compound & case & theory & remark & result \\
\hline
SiBr$_{4}$ + TiCl$_{4}$ → SiBr$_{3}$Cl + TiBrCl$_{3}$ (gas-phase ligand exchange) & - & CCSD(T)//ωB97X-D3(BJ) & not checked against measurements & reaction enthalpy at 298 K -8.0 kJ/mol \\
gas-phase oxygen transfer Ir(Me-amd)(CO)2 + N2O → IrO(Me-amd)(CO)2 + N2 & Me-amd: N,N'-dimethylacetamidinate & PW6B95-D3(BJ)//ωB97X-D3(BJ) & the same calculation in ωB97M-V missed its lab check on transition metals' reaction enthalpies & reaction enthalpy at 298 K -2.1 kJ/mol \\
gas-phase reaction Ru(tmm)(CO)2 + C6H5OH → RuH(OC6H5)(tmm)(CO)2 & second reactant: a molecular model of a phenolic hydroxyl; surface modeled: an oxidised carbon mask, or a resist; tmm: trimethylenemethane & r2SCAN-D4//ωB97X-D3(BJ) & not checked against measurements; a species has a lower, rearranged form; a species is a high-lying triplet, not what would really form & reaction enthalpy at 298 K 88.7 kJ/mol \\
formation of B(CH$_{2}$)(CH$_{3}$)$_{2}$ and NH$_{3}$ from B(CH$_{3}$)$_{3}$ and NH$_{2}$ via gas-phase abstraction & - & PW6B95-D3(BJ)//ωB97X-D3(BJ) & - & reaction enthalpy at 298 K -45.7 kJ/mol \\
reaction of SiF₄ with (CH₃)₂NNH₂ to form SiF₃NHN(CH₃)₂ and HF in the gas phase & - & CCSD(T)//ωB97X-D3(BJ) & - & reaction enthalpy at 298 K 67.8 kJ/mol \\
HfCl$_{4}$ + GeH$_{4}$ → HfHCl$_{3}$ + GeH$_{3}$Cl (gas-phase ligand exchange) & - & r2SCAN-D4//ωB97X-D3(BJ) & not checked against measurements & reaction enthalpy at 298 K 139.6 kJ/mol \\
protolytic elimination of HF from MoF$_{5}$I + HI to form MoF$_{4}$I$_{2}$ in the gas phase & - & CCSD(T)//ωB97X-D3(BJ) & the same calculation in ωB97M-V missed its lab check on transition metals' reaction enthalpies & reaction enthalpy at 298 K 5.2 kJ/mol \\
the gas-phase ligand exchange VOCl3 + AlI3 → VOCl2I + AlClI2 & - & ωB97M-V//ωB97X-D3(BJ) & not checked against measurements & reaction enthalpy at 298 K -7.3 kJ/mol; Gibbs energy of reaction at 100 °C and 1 bar -15.1 kJ/mol; Gibbs energy of reaction at 200 °C and 1 bar -17.3 kJ/mol; Gibbs energy of reaction at 300 °C and 1 bar -19.5 kJ/mol; Gibbs energy of reaction at 400 °C and 1 bar -21.6 kJ/mol \\
protolytic elimination of HCl from Mo(OH)$_{2}$Cl$_{2}$ + H$_{2}$O to form Mo(OH)$_{3}$Cl in the gas phase & - & r2SCAN-D4//ωB97X-D3(BJ) & the same calculation in ωB97M-V missed its lab check on transition metals' reaction enthalpies & reaction enthalpy at 298 K 28.0 kJ/mol \\
protolysis AlH(CH$_{3}$)$_{2}$ + CH$_{3}$C(O)OH → AlH(CH$_{3}$C(O)O)(CH$_{3}$) + CH$_{4}$ (gas phase) & - & PW6B95-D3(BJ)//ωB97X-D3(BJ) & - & reaction enthalpy at 298 K -223.9 kJ/mol \\
the gas-phase abstraction Nb((CH3)3CN)(N(CH3)2)3 + OH → Nb((CH3)3CN)(CH3NCH2)(N(CH3)2)2 + H2O & - & r2SCAN-D4//ωB97X-D3(BJ) & the same calculation in ωB97M-V missed its lab check on transition metals' reaction enthalpies & reaction enthalpy at 298 K -125.9 kJ/mol \\
metathesis reaction Ta(CH₃O)₅ + AlCl₃ → Ta(CH₃O)₄Cl + Al(CH₃O)Cl₂ in the gas phase & - & ωB97M-V//ωB97X-D3(BJ) & not checked against measurements & reaction enthalpy at 298 K -14.5 kJ/mol; Gibbs energy of reaction at 100 °C and 1 bar -17.6 kJ/mol; Gibbs energy of reaction at 200 °C and 1 bar -18.2 kJ/mol; Gibbs energy of reaction at 300 °C and 1 bar -18.8 kJ/mol; Gibbs energy of reaction at 400 °C and 1 bar -19.4 kJ/mol \\
RuH$_{3}$(O)F + SiH$_{4}$ → RuH$_{4}$(O) + SiH$_{3}$F (gas-phase ligand exchange) & - & CCSD(T)//ωB97X-D3(BJ) & not checked against measurements; a species has a lower, rearranged form & reaction enthalpy at 298 K -148.2 kJ/mol \\
protolytic elimination of HCl from Hf(CH$_{3}$O)$_{2}$Cl$_{2}$ + CH$_{3}$OH to form Hf(CH$_{3}$O)$_{3}$Cl in the gas phase & - & PW6B95-D3(BJ)//ωB97X-D3(BJ) & the same calculation in ωB97M-V missed its lab check on transition metals' reaction enthalpies & reaction enthalpy at 298 K 24.8 kJ/mol \\
gas-phase protolysis Pt(CH3)CpCl2 + HCl → PtCpCl3 + CH4 & - & CCSD(T)//ωB97X-D3(BJ) & the same calculation in ωB97M-V missed its lab check on transition metals' reaction enthalpies & reaction enthalpy at 298 K -8.6 kJ/mol \\
Nb(CH$_{3}$)$_{3}$F$_{2}$ + Al(CH$_{3}$)$_{3}$ → Nb(CH$_{3}$)$_{4}$F + Al(CH$_{3}$)$_{2}$F (gas-phase ligand exchange) & - & PBE0-D3(BJ)//ωB97X-D3(BJ) & not checked against measurements & reaction enthalpy at 298 K 32.8 kJ/mol \\
gas-phase abstraction Cu(CH3NC(CH3)NCH3) + O → Cu(CH$_{3}$NC(CH$_{3}$)NCH$_{2}$) + OH & Me-amd: N,N'-dimethylacetamidinate & PBE0-D3(BJ)//ωB97X-D3(BJ) & the same calculation in ωB97M-V missed its lab check on transition metals' reaction enthalpies & reaction enthalpy at 298 K -111.2 kJ/mol \\
gas-phase protolysis Rh(hfac)(CO)2 + CH3CH(CH3)OH → Rh(CH3CH(CH3)O)(CO)2 + Hhfac & Hhfac: hexafluoroacetylacetone (enol), hfac: hexafluoroacetylacetonate & ωB97M-V//ωB97X-D3(BJ) & this method missed its lab check on transition metals' reaction enthalpies & reaction enthalpy at 298 K 134.4 kJ/mol; Gibbs energy of reaction at 100 °C and 1 bar 130.2 kJ/mol; Gibbs energy of reaction at 200 °C and 1 bar 129.1 kJ/mol; Gibbs energy of reaction at 300 °C and 1 bar 127.9 kJ/mol; Gibbs energy of reaction at 400 °C and 1 bar 126.8 kJ/mol \\
gas-phase protolysis Ir(CH2CHCHCH2)Cp + HCl → Ir(CH2CHCHCH2)Cl + CpH & - & ωB97M-V//ωB97X-D3(BJ) & this method missed its lab check on transition metals' reaction enthalpies & reaction enthalpy at 298 K 114.2 kJ/mol; Gibbs energy of reaction at 100 °C and 1 bar 95.7 kJ/mol; Gibbs energy of reaction at 200 °C and 1 bar 91.0 kJ/mol; Gibbs energy of reaction at 300 °C and 1 bar 86.7 kJ/mol; Gibbs energy of reaction at 400 °C and 1 bar 82.5 kJ/mol \\
gas-phase reaction MoCp2 + SiH(OSiH3)3 → MoH(Si(OSiH3)3)Cp2 & second reactant: a molecular model of a hydride; surface modeled: silica & PW6B95-D3(BJ)//ωB97X-D3(BJ) & not checked against measurements & reaction enthalpy at 298 K -171.6 kJ/mol \\
gas-phase ligand-exchange reaction RhH(CO)$_{4}$ + SiH$_{3}$N(CH$_{3}$)$_{2}$ → Rh(N(CH$_{3}$)$_{2}$)(CO)$_{4}$ + SiH$_{4}$ & - & r2SCAN-D4//ωB97X-D3(BJ) & not checked against measurements & reaction enthalpy at 298 K 134.9 kJ/mol \\
protolytic elimination of HCl from ZrClI$_{3}$ + HI to form ZrI$_{4}$ in the gas phase & - & PW6B95-D3(BJ)//ωB97X-D3(BJ) & the same calculation in ωB97M-V missed its lab check on transition metals' reaction enthalpies & reaction enthalpy at 298 K 8.9 kJ/mol \\
protolytic elimination of HF from InF$_{3}$ + HBr to form InBrF$_{2}$ in the gas phase & - & PW6B95-D3(BJ)//ωB97X-D3(BJ) & - & reaction enthalpy at 298 K -83.2 kJ/mol \\
the gas-phase oxidative addition Cu(hfac) + H2O → CuH(hfac)(OH) & hfac: hexafluoroacetylacetonate & ωB97M-V//ωB97X-D3(BJ) & this method missed its lab check on transition metals' reaction enthalpies; a species has a lower, rearranged form & reaction enthalpy at 298 K 122.9 kJ/mol; Gibbs energy of reaction at 100 °C and 1 bar 177.7 kJ/mol; Gibbs energy of reaction at 200 °C and 1 bar 192.5 kJ/mol; Gibbs energy of reaction at 300 °C and 1 bar 207.0 kJ/mol; Gibbs energy of reaction at 400 °C and 1 bar 221.3 kJ/mol \\